Crystal & Symmetry & System & Theory & Remark & Result \\
\hline
clean Cu2O(111) surface & - & ordered monolayer of the carboxylic acid C7HF5O2 (R-COOH → RCOO* + H*, R = pentafluorophenyl, H* on a surface anion), packing density 2.15 molecules/nm², 2 per supercell & rev-vdW-DF2 & a non-stoichiometric surface may be more stable; protons moved, so the layer isn't quite the equation's product; includes a rearrangement of the surface & mean molecule–substrate bond count 1 per molecule; mean molecule–substrate oxygen–copper bond distance 1.85 Å \\
diffusion of the W self-interstitial along the coincidence interface of tetragonal WSi2(110) with Ta-terminated WC-type TaN(0001) & - & 4:9 surface unit cells, twist angle 0.2°, in-plane strain in TaN of 3.1% and 2.3% & RPBE & the same calculation in r2SCAN missed its lab check; an idealized interface; may depend on the cell's width; the defect's lowest form includes an antisite, and might come apart; a path might leave an antisite behind & migration barrier along [-111] 2.95 eV; activation energy for in-plane migration normal to [-111] 2.95 eV; migration barrier along the easiest direction, referenced to bulk 1.41 eV; migration barrier in the easiest direction minus the bulk's, plus the segregation energy -2.89 eV \\
amorphous In-Ga-Zn oxide (In:Ga:Zn = 4:1:1) & - & O atom (neighbours Zn at 1.99 Å (which has 4 O), In at 2.14 Å (5 O), In at 2.23 Å (6 O), In at 2.34 Å (6 O)), defect-free, quenched sample 6 & LAK ΔSCF on r2SCAN geometries & not checked against measurements; a learned potential made the glass & O 1s XPS binding energy shift vs. the mean over O atoms in the defect-free film 0.04 eV \\
columbium (Nb) & Im-3m, cubic & substitutional Mo (Nb site) at the 1/2⟨111⟩ dislocation of edge character, Burgers vector b = 1/2⟨111⟩, ξ = ⟨112⟩, glide on (110), linear defect density of 1 per 8.0 Å & PBEsol & - & Mo nearest-neighbour distance in bulk 2.79 Å; Löwdin partial charge of Mo in bulk material 0.09 e \\
the reaction SiH3Cl* → SiH3* + Cl* on Ru/Si-terminated CsCl-type RuSi(110) precovered with 12.3 F per nm² & - & 0.97 nm² cell & rev-vdW-DF2 & this method missed its lab check on clean surfaces' barriers; the surface itself rearranges; the layer rearranges into a lower form than its reference; the layer has a lower arrangement that the search missed; the barrier may be far too high, as the path may not begin at the reactant's lowest pose; counts from the reactant's rearranged layer; the top may be too high, as its layer is in a higher form than the reactant's; may include a further rebuilding of the surface; only an estimate, as no saddle converged & reverse Ea relative to isolated adsorbed products 1.15 eV \\
gallium mononitride (GaN) & - & V_{N}–Mn_{Ga} complex, charge 0, spin 5/2, about Cs symmetry, nucleus: Ga with 4 N at 1.94 to 1.97 Å, 5.13 Å from the atom with the most spin & PBEsol on HSE06 geometries & - & ⁶⁹Ga nuclear quadrupole coupling eQV_zz/h 6.49 MHz; N↑ − N↓ in the atom's Voronoi cell 0.006 electrons \\
cubic SrTiO3 (Pm-3m) with a 6.25% Y fraction on the Sr sublattice (1.0×10²¹ cm⁻³) & - & neutral dopants arranged periodically, fixed undoped r2SCAN cell, without spin-orbit interaction & HSE06 on r2SCAN geometries & not checked against measurements; forms that distort the whole host were lower & no. of mobile electrons per dopant atom 1 \\
elemental silicon (Si) & - & Li_{i}–Pt_{Si} complex, charge 0, spin 1/2, about C1 symmetry, nucleus: Si with 4 Si at 2.35 to 2.36 Å, 5.96 Å from the atom with the most spin, mean of 2 alike & r2SCAN on HSE06 geometries & the ground state is unsure & N↑ − N↓ in the atom's Voronoi cell 0.032 electrons \\
amorphous In-Ga-Zn-O (In:Ga:Zn = 3:2:1) & - & O atom (bonded to 3 In; 3.84 Å from the defect) at interstitial H (charge -1; as H on metal; nearest metals In at 1.8 Å, In at 1.9 Å, In at 2.7 Å, In at 3.0 Å and Zn at 3.2 Å) & r2SCAN & such values missed their lab check; a learned potential made the glass; usually not the lowest form at this charge & nuclear quadrupole coupling constant C_Q of ¹⁷O 5.85 MHz; electric-field-gradient (EFG) asymmetry η 0.13 \\
α-cristobalite SiO2(101) with 4.9 single silanols per nm² & - & reaction O-W(NtBu)2(NMe2)* → O-WH(NtBu)2* + MeN=CH2 (β-hydride elimination; following O-H* + W(NtBu)2(NMe2)2 → O-W(NtBu)2(NMe2)* + HNMe2; the grafted W is bonded to one O of the surface), 1.63 nm² cell & r2SCAN+rVV10 & not checked against measurements & Ea 2.33 eV; Ea,rev (from adsorbed products) 0.65 eV \\
O interstitial near the SiO2/Si(001) interface (model 3) & - & 2.4 Å from interface 1 on the amorphous SiO2 side, Fermi level at the Si VBM, O2 molecules as reference, 2 Si neighbours (q = 0), 2 Si neighbours (q = -2) & HISS & one site in one model; the defect moves or rebonds away from this site; not checked against measurements & formation energy (q = 0) 1.21 eV \\
vanadium(III) nitride (VN) & P-6m2, hexagonal & Mn_{V} center, chemical-potential range limited by precipitation of the pure elements or by vacancies forming spontaneously, without other compounds as competing phases & RPBE on r2SCAN geometries & not checked against measurements & defect formation energy of dissolved Mn, V-rich chemical potentials, bulk Mn reference 1.97 eV; defect formation energy of dissolved Mn, N-rich chemical potentials, bulk Mn reference 0.02 eV \\